rev-vdW-DF2 predicts that a (100) film of FePt2Ni (about 9 Å thick, with Ru for the outermost Fe) has a net magnetization of 0.81 μB per atom.

DFT (r2SCAN) gives a PtCo2Rh(100) slab (I-4m2, tetragonal) (film 3.7 angstroms in thickness) a net magnetization of 1.49 μB per atom.

rMS-RPBEl predicts that AlFeLa2C (P4/mmm, tetragonal) has a net magnetization of 0.15 μB per atom.

DFT (r2SCAN) gives Ni5Rh3 (Cmmm, orthorhombic) (remark: doubtful) a net magnetization of 0.87 μB per atom.

HSE03 predicts that a RhCs2F4Cl2(100) slab (I4/mmm, tetragonal) (film 13.8 angstroms in thickness) has a net magnetization of 0.11 μB per atom.

DFT (r2SCAN) predicts that NiMn2O8 (P-3, trigonal) has a net magnetization of 0.18 μB per atom.

r2SCAN+rVV10 predicts that FePd2Pt2 (Cm) has a net magnetization of 0.94 μB per atom.

hybrid DFT (HSE06) predicts that FeTlO3 (R-3) (remark: not the ground state) has a net magnetization of 0.59 μB per atom.

DFT (LDA) predicts that the (110) surface of Mn2CoSn (F-43m) (6.3 Å film) has a net magnetization of 1.76 μB per atom.

hybrid DFT (HSE06) predicts that VCrTlI6 (P312, trigonal) has a net magnetization of 0.67 μB per atom.

HISS gives a EuHBr(100) slab (P4/nmm, tetragonal) (film 10.1 angstroms in thickness) a net magnetization of 2.33 μB per atom.

r2SCAN+rVV10 gives RhCoLa2O6 (R-3, rhombohedral) a net magnetization of 0.40 μB per atom.

DFT (r2SCAN) predicts that a Co5Fe4(110) slab (I4/mmm, tetragonal) (film 11.9 angstroms in thickness) has a net magnetization of 2.29 μB per atom.

DFT (PBEsol) gives a Cu3NiCo2(11-20) slab (P3m1, trigonal) (film 7.4 angstroms in thickness) a net magnetization of 0.66 μB per atom.

hybrid DFT (HSE06) predicts that a Tb2O2Te(101) slab (I4/mmm, tetragonal) (film 3.7 angstroms in thickness) has a net magnetization of 2.40 μB per atom.

DFT (PBEsol) gives a Rh4MnHf5(110) slab (P4/mmm, tetragonal) (film 4.5 angstroms in thickness) a net magnetization of 0.21 μB per atom.

DFT (PBEsol) predicts that an Au3TiMg2(101) slab (P4/mmm, tetragonal) (film 12.0 angstroms in thickness) has a net magnetization of 0.16 μB per atom.

DFT (PBEsol) gives a RhVSb(110) slab (F-43m, cubic) (film 8.5 angstroms in thickness) a net magnetization of 0.33 μB per atom.

DFT (PBEsol) predicts that an Al3Fe4Si(110) slab (P4/mmm, tetragonal) (film 9.9 angstroms in thickness) has a net magnetization of 0.45 μB per atom.

DFT (PBEsol) predicts that a ZrFe6Ge4(0001) slab (R-3m, rhombohedral) (film 13.1 angstroms in thickness) (remark: not the ground state) has a net magnetization of 1.05 μB per atom.

DFT (PBEsol) gives the (001) surface of CrSbSe (P213) (6.3 Å film) a net magnetization of 1.00 μB per atom.

DFT (r2SCAN) predicts that the (001) surface of Ba2VO4 (I4/mmm) (13.3 Å film) has a net magnetization of 0.14 μB per atom.

HSE12s predicts that an Au8V(001) slab (I4/mmm, tetragonal) (film 6.0 angstroms in thickness) (remark: not the ground state) has a net magnetization of 0.34 μB per atom.

PBEsol+SOC gives a Pd2PuSi2(100) slab (I4/mmm, tetragonal) (film 4.0 angstroms in thickness) (remark: not the ground state) a net magnetization of 0.98 μB per atom.